Calculated properties

crystal  symmetry  method  DOS at EF [per eV per atom]
orthorhombic intermetallic Sr₂Pt₂In  #71  DFT (r2SCAN)  0.50
tetragonal Ca₂Rh₅B₂Bi  #127  DFT (r2SCAN)  0.41
Ba3Cu9Zn2  Immm  DFT (r2SCAN)  0.37
tetragonal intermetallic Ti₆FeIr  #139  DFT (r2SCAN)  1.13
NiAs-type CoAs  -  DFT (r2SCAN)  0.49
hexagonal intermetallic Ti₃V₂Ga₃  #193  DFT (r2SCAN)  0.36
tetragonal zirconium platinum copper silicide (Zr₂Pt₃CuSi₄)  #115  DFT (r2SCAN)  0.29
rhombohedral Hf₄CN₃  #166  DFT (r2SCAN)  0.26
LaPt2GaAl  P4/nmm  DFT (r2SCAN)  0.85
Sc6TiIn5  Cmmm  DFT (r2SCAN)  0.56
rhombohedral BiSb₂As  #160  r2SCAN+rVV10  0.17
tetragonal BiBa₇Sb₂O₂  #139  r2SCAN+rVV10  0.38
rhombohedral Y₈BTe₄Se₃  #166  r2SCAN+rVV10  0.34
Y8MgS4  I4/m  r2SCAN+rVV10  0.61
monoclinic La₄CNF₂  #10  DFT (r2SCAN)  0.38
orthorhombic iron silicide (Fe₅Si)  #65  DFT (r2SCAN)  0.63
orthorhombic copper gallium germanide (Cu₈GaGe₂)  #71  DFT (r2SCAN)  0.27
tetragonal intermetallic La₂Zn₄Al₃Sn  #115  DFT (r2SCAN)  0.29
PdAu4In2  Cmmm  DFT (r2SCAN)  0.36
rhombohedral intermetallic LaNi₃  #166  DFT (r2SCAN)  0.87
SnSc₂C MAX phase  -  DFT (r2SCAN)  0.41
monoclinic intermetallic SrAu₃Ga₂  #12  DFT (r2SCAN)  0.35
orthorhombic intermetallic Ba₄Al₃Sn  #25  DFT (r2SCAN)  0.56
monoclinic Y₆C₂AsSe₃  #12  DFT (r2SCAN)  0.18